formula & case & functional & remark & average initial-state C 1s core-level shift (CLS, binding-energy scale) from pristine bulk for 3 atoms in the shell 3.0 Å from the defect center, higher in value of the shell's 2 environments [eV] \\
\hline
cubic diamond (C) & defect pair of interstitial hydrogen and a substitutional tin dopant, defect charge of +1 & r²SCAN & such values missed their lab check & 1.02 \\